r2SCAN+rVV10 gives the band of the scissor of NH2 bonded to Si (3 modes per cell) at the reacting site after the step N-H* + MoO2Cl2 → N-MoO2Cl* + HCl on NH2/H-terminated Si(100)-(2×1) (one of each per dimer, all NH2 on the same side of the dimer row) (1.2 nm² cell) (remark: the product may have lower forms) a harmonic wavenumber (intensity-weighted mean) of 1563 cm-1 and a harmonic wavenumber with D in place of H of 1161 cm-1.